First-principles data

tetragonal CuAl₂ [I4/mcm, no. 140], gallium impurity atoms dissolved, rich limits from the elemental reference phases or the onset of spontaneous vacancy formation, neglecting secondary compound phases by DFT (r2SCAN) (remark: this method missed its lab check; this route is in doubt) => activation energy for Al-vacancy-mediated diffusion at equilibrium under Cu-rich conditions, referenced to the most stable site 1.66 eV, activation energy for Al-vacancy-mediated diffusion at equilibrium under Al-rich conditions, referenced to the most stable site 1.90 eV
cubic Al₃Sc [Pm3̄m, no. 221], chromium impurity atoms dissolved, rich limits from the elemental reference phases or the onset of spontaneous vacancy formation, neglecting secondary compound phases by PBEsol on r2SCAN geometries (remark: the same calculation in r2SCAN missed its lab check) => activation energy for Al-vacancy-mediated diffusion at equilibrium under Al-rich conditions, referenced to the most stable site 3.68 eV, activation energy for Al-vacancy-mediated diffusion at equilibrium under Sc-rich conditions, referenced to the most stable site 2.27 eV